Pt2NbLi (P4/mmm, no. 123) / PBEsol+DMFT / max. long-lived d moment (PM state): 0.110 μB / largest instantaneous d-shell magnetic moment: 1.724 μB / quasiparticle mass enhancement 1/Z: 1.072
Cu5NiPt4 (P4/mmm, no. 123), (001)-plane biaxial strain: -1% / PBEsol+DMFT / max. long-lived d moment (PM state): 0.432 μB / largest instantaneous d-shell magnetic moment: 1.001 μB / quasiparticle mass enhancement 1/Z: 1.213
NiSiP2 (P-4m2), -1% biaxial strain in the (001) plane / PBEsol+DMFT / max. long-lived d moment (PM state): 0.073 μB / largest instantaneous d-shell magnetic moment: 1.014 μB / quasiparticle mass enhancement 1/Z: 1.223
PtNi3La4O10 (P-1, no. 2) / PBEsol+DMFT / max. long-lived d moment (PM state): 1.840 μB / largest instantaneous d-shell magnetic moment: 1.888 μB
AlNiCo2 (P4/mmm, no. 123) / PBEsol+DMFT / max. long-lived d moment (PM state): 0.829 μB / largest instantaneous d-shell magnetic moment: 1.580 μB / quasiparticle mass enhancement 1/Z: 2.270
BiTi (P213, no. 198) / PBEsol+DMFT / max. long-lived d moment (PM state): 0.160 μB / largest instantaneous d-shell magnetic moment: 1.703 μB / quasiparticle mass enhancement 1/Z: 1.238
TiHfN2 (R-3m), at 8 GPa / PBEsol+DMFT / max. long-lived d moment (PM state): 0.114 μB / largest instantaneous d-shell magnetic moment: 1.448 μB / quasiparticle mass enhancement 1/Z: 1.158
CuAgNiCo (Pmm2, no. 25), uniaxial [001] strain of +1% / PBEsol+DMFT / max. long-lived d moment (PM state): 1.375 μB / largest instantaneous d-shell magnetic moment: 1.758 μB / quasiparticle mass enhancement 1/Z: 4.174